Q: What does transition-state theory on ωB97M-V//r2SCAN+rVV10 give for the reaction PH3(g) + H* → PH2* + H2(g) (exchange with a surface group; the two bonds swap partners) at a surface Ge atom on hydrogen-passivated germanium (001) surface with 2×1 periodicity (2.56 nm² supercell) (remark: not checked against measurements)?
A: The common logarithm of the barrier-crossing frequency per free site, in s⁻¹, from the gas at 1 Torr and 300 °C is -17.1, the common logarithm of the barrier-crossing frequency per free site, in s⁻¹, from the gas at 1 Torr and 400 °C is -14.1, the common logarithm of the barrier-crossing frequency per free site, in s⁻¹, from the gas at 1 Torr and 500 °C is -11.8, the log10 of the rate coefficient in s⁻¹ for crossing the barrier out of the adsorbed state at 300 °C is -10.1, the log10 of the rate coefficient in s⁻¹ for crossing the barrier out of the adsorbed state at 400 °C is -6.8 and the log10 of the rate coefficient in s⁻¹ for crossing the barrier out of the adsorbed state at 500 °C is -4.3.

Task: estimate the ωB97M-V/SMD//B3LYP-D4 result for the second transition state of water attack on the GeSn model cluster GeF3-SnH3 in aqueous solution (Ge–Sn cleavage pathway) (3 further explicit waters, in pure water, associative path; at this point: Ge-Sn breaks and 2 H transfers).
Answer: Wiberg bond order (WBO) of the germanium–tin bond to the leaving group 0.07, net atomic charge of the germanium centre from intrinsic atomic orbitals 1.88 e and q_IAO(leaving Sn) -0.09 e

Task: estimate the DFT (r2SCAN) result for Co migration by the vacancy mechanism in Mo2C in Pbcn (on Mo's site, paired with a vacancy of Mo, axes a < c < b).
Answer: Bader charge on Co in the most stable configuration 0.39 e, magnetic moment of Co in the lowest-energy state 1.29 Bohr magnetons, relaxation volume in the lowest-energy state -8.1 Å^3 and shortest Co-C distance in the lowest-energy state 1.98 angstrom

Task: estimate the DFT (PBEsol) result for randomly placed interstitial O atoms in CuAl2 in I4/mcm (6.2 per 100 lattice sites).
Answer: RMS atomic displacement from lattice sites 0.11 angstrom, largest principal strain against the perfect crystal at equal volume (in any cell, uncertain by up to 2 points) 2.0 % and average number of aluminum atoms coordinating an interstitial 4

Task: estimate the LDA + Landauer transport result for the bcc Mo(110) / about 7 Å of melt-quenched MoO2 / fcc Cu(111) junction (the lowest in energy of 3 small samples, listed from the bottom up, matched at 11:14 surface cells, strained by up to 1.7%, each crystal's close-packed rows turned from the last one's by 4°) (remark: the same calculation in r2SCAN missed its lab check on sharp joins of pure metals; a learned potential made the glass; the film has reacted with the leads; its magnetic state is unsure).
Answer: resistance–area product (RA) 4.63 fΩ m², mean electron reflection probability for incidence from the lower Mo 85.0 %, mean electron reflectance for downward incidence from the upper Cu 83.7 % and ballistic Landauer conductance per unit area 0.1821 ×10¹⁵ S/m²

Q: What does DFT (PBEsol) give for wurtzite AlN with Zn on 25% of the cation sites and Zr on 25% of the cation sites (stress-free, one quasi-random Al24Zn12Zr12N48 cell, single domain) (remark: the same calculation in r2SCAN+rVV10 missed its lab check)?
A: The d33 is 28.2 pm/V, the d31 is -10.2 pm/V, the d15 is -3.9 pm/V and the d33,f piezo coefficient of a clamped thin film (c-axis direction) is 15.07 pm/V.

Q: What does LDA on r2SCAN+rVV10 geometries give for a Pca2_1 HfO2 (011) slab in vacuum (8 cation layers) (polar axis ∥ c, H2O adsorbed on both sides (2 per side per 37 Å² cell), the positive side losing 1 H⁺ per cell to the negative side) (remark: not checked against measurements)?
A: The surface energy σ (mean of both faces, relative to the crystal and free H2O at 0 K) is 0.2 J/m2, the ΔE vs. bulk m-phase (P21/c) and free H2O at 0 K is 95.8 meV per cation and the energy of the parent bulk crystal relative to the bulk monoclinic (P21/c) phase is 48.6 meV per cation.

Q: What does PBE0-D3(BJ) on r2SCAN+rVV10 geometries give for the reaction Si-O + H2O → Si-OH + H-O of one molecule with one Si-O bond in a-SiOₓ (x = 1.5, Si44O66 model) (for one 1.65 Å bond between the attacked Si (bound to 3 O, 1 Si) and the leaving O (bound to 2 Si, bond angle 121°), selected for a low-energy transition state) (remark: barely checked against measurements; the glass is a bond-switching model; probably about 0.2 eV too low, to judge by coupled cluster on molecules; the highest of 2 saddles)?
A: The ΔE‡ (relative to the separated gas molecule and glass) is 0.72 eV and the transition-state energy above the molecule's lowest state beside the bond is 1.14 eV.